Calculated properties

Sr0.5Pb0.5Sn0.75Ti0.25O3/Sr0.5Pb0.5SnO3 heterostructure (substrate: Sr0.5Pb0.5SnO3(001)) | a dielectric-dependent hybrid + SOC (remark: this method failed a lab check: barrier for electrons) | conduction-band offset (Sr0.5Pb0.5SnO3 minus Sr0.5Pb0.5Sn0.75Ti0.25O3) -0.820 eV
Cmcm Nb2B3(010) on Pnma MgB4(101) | r2SCAN+rVV10 (remark: this method failed a lab check: work of separation) | W_sep 2.90 J/m2
amorphous Si0.7Zr0.3O2 on Ge | DFT-r2SCAN (remark: a learned potential made the glass; this method failed its lab check) | insulator mass density ρ 2.932 g cm⁻³ | electronic contribution to the insulator's dielectric constant 2.623
δ-Ni2Si(100) contact to cubic Rb2SnCl6(100) | r2SCAN+rVV10 with HSE06 band edges (remark: this method failed a lab check: a barrier's change between two metals on one substrate) | n-SBH 0.50 eV | p-SBH 3.27 eV
monoclinic Pt3Si(10-1) on top of monoclinic Gd3BiO3(100) | r2SCAN+rVV10 | shortest film–substrate distance 1.67 Å | interfacial dipole 2.38 eV
AuGa2 in contact with InP(110) | r2SCAN with HSE06 band edges (remark: this method failed a lab check: a barrier's change between two contacts on one III–V crystal; this method failed a lab check: a barrier's change between two nitrides or other such compounds on Si or Ge) | n-SBH 0.39 eV | p-SBH 0.95 eV
PtGe on AlP(001) | DFT-r2SCAN | interface energy per unit area 0.69 J/m2
PdSn3 in contact with GaN(0001) | r2SCAN with HSE06 band edges (remark: this method failed its lab check) | n-SBH 0.95 eV | p-SBH 2.21 eV
bcc Cr(110) contact to rhombohedral RbTbSe2(10-14) | r2SCAN+rVV10 with HSE06 band edges (remark: this method failed a lab check: a barrier's change between two metals on one substrate; 4f levels left out) | n-SBH 0.42 eV | p-SBH 2.12 eV
Zr(0001) on YF3(010) (β-YF3 structure) | r2SCAN+rVV10 with HSE06 band edges | n-SBH 3.00 eV
hexagonal Cr2AlC(0001) contact to hexagonal AlN(11-20) | r2SCAN+rVV10 with HSE06 band edges (remark: this method failed a lab check: a barrier's change between two metals on one substrate) | n-SBH 3.04 eV | p-SBH 2.61 eV
cubic AlAs(110)/tetragonal PrOBr(001) junction | r2SCAN+rVV10 with HSE06 band edges (remark: 4f levels left out) | valence-band offset (AlAs minus PrOBr) 2.04 eV | conduction-band offset (AlAs minus PrOBr) -1.36 eV
Ir(111) on TiSi-terminated Ti5Si3(0001) | r2SCAN+rVV10 | separation between the metal and substrate slabs 1.84 Å
Ta in contact with InAlP2(110) | r2SCAN with HSE06 band edges (remark: this method failed a lab check: a barrier's change between two contacts on one III–V crystal; this method failed a lab check: a barrier's change between two nitrides or other such compounds on Si or Ge) | n-SBH 1.09 eV | p-SBH 1.14 eV
crystalline Ta gate on a-HfO2, interfacial oxygen 4.5 nm⁻² | DFT-r2SCAN (remark: a learned potential made the glass) | vacuum work function of the separated metal slab 4.447 eV | unrelaxed work of adhesion 3.167 J/m2
β-Al0.25Ga1.75O3/β-Al1.25In0.25Ga0.5O3 heterostructure (substrate: β-Al1.25In0.25Ga0.5O3(010)) | a dielectric-dependent hybrid + SOC (remark: this method failed a lab check: barrier for holes) | valence-band offset (β-Al0.25Ga1.75O3 minus β-Al1.25In0.25Ga0.5O3) 0.168 eV
TiSi in contact with Si(111), with F segregation | r2SCAN with HSE06 band edges (remark: this method failed its lab check) | n-SBH 0.44 eV | p-SBH 0.68 eV
TiN(001) on In2O3(0001) (corundum structure) | r2SCAN+rVV10 (remark: this method failed a lab check: a work of adhesion's change between two substrates) | W_sep 1.31 J/m2 | work of adhesion Wad (at most 2γ_metal) 1.31 J/m2 | wetting angle 105 degrees
Co(0001) on LaScO3(100) | r2SCAN+rVV10 | separation between the metal and substrate slabs 1.64 Å
substitutional Bi on the Si site at the Ti5Si3(10-11)/Si(001) interface, 1.69×10¹⁴/cm² | DFT-r2SCAN (remark: another sort of site lies lower; the contact is strongly strained; a lone dopant may differ; an idealized interface; this method failed its lab check) | impurity energy at the interface relative to the Si interior -0.79 eV | bulk-to-interface segregation energy ΔE_seg (Ti5Si3 bulk reference) -1.34 eV | site energy inside Ti5Si3 with respect to that inside Si 0.55 eV
rhombohedral Sb(0001) contact to cubic SiGe(110) | r2SCAN+rVV10 with HSE06 band edges (remark: this method failed a lab check: a barrier's change between two metals on one substrate) | n-SBH 0.79 eV | p-SBH 0.22 eV
GeSe on Sb2Te2Se | r2SCAN+rVV10 | adhesion energy 19.03 meV/Å^2 | separation between the two sheets 3.309 Å | interfacial dipole 0.05 eV
YB12 on SiGe(110) | r2SCAN with HSE06 band edges (remark: this method failed its lab check) | n-SBH 0.83 eV | p-SBH 0.20 eV
Cmc21 Si2N2O(110) on P212121 Ag2GeO3(010) | r2SCAN+rVV10 | W_sep 3.09 J/m2 | shortest film–substrate distance 1.63 Å | interfacial dipole 0.65 eV
Pnma GaO2H(100) on P2/c YTaO4(010) | r2SCAN+rVV10 with HSE06 band edges | valence-band offset (GaO2H minus YTaO4) -0.83 eV | conduction-band offset (GaO2H minus YTaO4) -0.94 eV
cubic V3Si(100) on top of tetragonal NiF2(100) | r2SCAN+rVV10 (remark: this method failed a lab check: work of separation) | W_sep 2.14 J/m2
cubic BaMoO3(100) on top of rhombohedral Ba3Nb2O8(01-12) | r2SCAN+rVV10 | shortest film–substrate distance 2.01 Å | interfacial dipole 0.72 eV
R3m BaTiO3(11-20) on Fm-3m Na2Se(110) | r2SCAN+rVV10 | W_sep 1.02 J/m2 | shortest film–substrate distance 2.21 Å | interfacial dipole 0.74 eV
YRh5 in contact with ZnSe(001) | r2SCAN with HSE06 band edges (remark: this method failed its lab check) | n-SBH 1.02 eV | p-SBH 1.27 eV
cubic VN(100) on top of tetragonal Bi2OS2(001) | r2SCAN+rVV10 (remark: this method failed a lab check: work of separation) | W_sep 0.89 J/m2
W(110) on NaTaO3(001) (orthorhombic perovskite structure) | r2SCAN+rVV10 (remark: this method failed a lab check: a work of adhesion's change between two substrates) | W_sep 1.93 J/m2 | work of adhesion Wad (at most 2γ_metal) 1.93 J/m2 | wetting angle 120 degrees
orthorhombic ScAlN2(100) [wurtzite (11-20)]/rhombohedral Ca2AsI(10-14) junction | r2SCAN+rVV10 with HSE06 band edges | valence-band offset (ScAlN2 minus Ca2AsI) -2.09 eV | conduction-band offset (ScAlN2 minus Ca2AsI) 0.02 eV